DFT results

CsGeO6Cl (space group P312) by PBEsol => VRH shear modulus G 30.46 GPa, modulus of elasticity (Hill average) 79.26 GPa, C11 181.1 GPa, C12 77.14 GPa, C13 17.63 GPa, C33 82.27 GPa